| Compound | Space group | System | Functional | Remark | A_iso(¹³C) [MHz] | Dipolar ¹³C hyperfine coupling constant T (A∥ = a_iso + 2T) [MHz] | Voronoi atomic spin population ρ [electrons] |
|---|---|---|---|---|---|---|---|
| C | Fd-3m | Cl on C's site, charge +1, spin 1, about C2v symmetry, nucleus: C with 4 C at 1.52 to 1.55 Å, 2.26 Å from the atom with the most spin, mean of 2 alike | PBEsol on HSE06 geometries | - | 13.2 | 1.14 | 0.023 |
| 4H-SiC | P6_3mc, hexagonal | defect pair of interstitial N and interstitial C, 4H polytype, charge 0, spin 1/2, about C1 symmetry, nucleus: C with 1 N at 1.43 Å, 1 C at 1.50 Å and 2 Si at 1.84 to 1.85 Å, 1.5 Å from the atom with the most spin | DD-PBE0 on HSE06 geometries | this charge is never the stable one | -16.5 | 5.74 | 0.049 |